Simulation summary

Task: estimate the DFT-r2SCAN result for ZrNbCN (space group P4/mmm) (-1.5% uniaxial strain along [001]).
Answer: volume 11.7 Å³ per atom

Q: What does rigid-ion Morse (force field) give for ordered Mg0.5Zn0.5O (space group Cm, no. 8) (uniaxial strain ε = +1.5% along [001])?
A: The volume is 11.9 Å³ per atom.